## Bi2 Ge2 S5 (P-3m1)
HISS+SOC results
theoretical minimum direct energy gap: 0.815 eV

## C1 O2 (P4_2/mnm), at 6 gigapascals
r2SCANh results
theoretical minimum direct energy gap: 8.930 eV

## tetragonal scheelite BiVO4 (I41/a), -1.5% biaxial strain in the (110) plane
optB88-vdW results
theoretical minimum direct energy gap: 2.245 eV

## Al3 As2 Sb1 (Imm2), +4.5% equibiaxial strain in (010), other strain components zero
HSE06 results
theoretical minimum direct energy gap: 1.525 eV